Task: estimate the r2SCAN+rVV10 result for a neutral vacancy on the Rb sublattice in Rb3BAs2 (No. 15) (site 4e at 0 0.15 0.25, Rb-rich).
Answer: ΔEf without atomic relaxation 2.52 eV

Q: What does r2SCAN with HSE06 band edges give for Ta on Ti's site in LiTiF5 (C2/c) (remark: further charges may be stable)?
A: The unpaired electron count at charge +1 is 0.00 and the unpaired electron count at charge 0 is 1.

Q: What does r2SCAN with HSE06 band edges give for Te on As's site in RhAs2 (P21/c) (site 4e at 0.34 0.63 0.13) (remark: further charges may be stable)?
A: The (1+/0) donor level above the valence band is 0.71 eV and the (1+/0) donor level below the conduction band is 0.01 eV.

Task: estimate the r²SCAN result for the (10-11) surface of CoNiSi4 (R-3m) (ending in Si over Ni).
Answer: workfunction 5.15 eV